First-principles data

| Compound | Case | Functional | Remark | Result |
|---|---|---|---|---|
| polar orthorhombic (Pca21) HfO2 with Ce on 12.5% of the cation sites | (111) film at +2% biaxial strain, one quasi-random Hf28Ce4O64 cell, lowest unconstrained path found for polarization reversal in 32 formula units | DFT-LDA | not checked against measurements | ΔE_sw (switching barrier) 30.9 meV per formula unit |
| amorphous In-Ga-Zn oxide (In:Ga:Zn = 10:1:1) | In atom (with a share of the trapped electrons; neighbours O at 2.11, 2.14, 2.26 and 2.27 Å; nearest metal In at 3.11 Å; 1.75 Å from the defect) at an O vacancy with one H 3.1 Å away (charge -1; as H on metal; the missing O was bonded to 4 In; the metals nearest to the vacant site are In at 1.7 Å, In at 1.9 Å, In at 2.2 Å, In at 3.1 Å and In at 3.7 Å) | DFT (r2SCAN) | a learned potential made the glass; it may ionize in a larger cell; metals trap two of the electrons, and in HSE06 such forms are almost never as stable as charge +1 | s-electron gain inside the atomic sphere vs. the same atom with no defect 0.15 |